crystal	space group	theory	average volume per atom [Å3/atom]
monoclinic MnFeSc₂O₆	P2₁/m	r2SCAN+U	11.1
tetragonal Cu₃Fe₈GeO₁₆	P4̄m2	r2SCAN+U	10.8